Within optB88-vdW//r2SCAN+rVV10, the reaction O-H* + HfCpCl3 → O-Hf(C5H5)Cl2* + HCl (HfCpCl3 = trichloro(cyclopentadienyl)hafnium) at a full inhibitor layer of aniline (bound by aniline + OH* → C6H6N* + H2O; 4.2 per nm²), less one molecule per cell, on amorphous HfO$_{2}$ film surface with an areal OH density of 6.7/nm² (1.19 nm² supercell) (remark: not checked against measurements; one patch of a glass that a learned potential made; other bonds change too) is found to have a reaction energy from the separated reactants to the separated products of 0.26 eV.